Simulation summary

Rb2PdSe2 (Immm), (100) surface, 3.8 Å film by HSE06 (remark: doubtful: the run may have ended in a false, metastable or unconverged electronic or spin state) -> work function 3.61 eV
TaMo2Si6 (C2/m), (110) surface, 8.5 Å film by r2SCAN -> work function 4.70 eV
GaMn4Hf5 (P4/mmm), (110)-oriented surface, t_film = 4.5 Å by BLYP -> work function 3.27 eV
Ti2N (P-31m), (10-11)-oriented surface, t_film = 12.9 Å by PBEsol -> work function 3.03 eV
Mn4CrNb5 (P4/mmm), (110)-oriented surface, t_film = 8.6 Å by r²SCAN+rVV10 -> work function 4.59 eV
Ag2ScY3 (P4/mmm), (110)-oriented surface, t_film = 10.0 Å by PBEsol -> work function 3.17 eV
SnV2 (I4/mmm), (100)-oriented surface, t_film = 8.1 Å by r²SCAN+rVV10 -> work function 3.88 eV
Ru2Ti3 (P4/mmm), (101)-oriented surface, t_film = 11.9 Å by r2SCAN -> work function 3.75 eV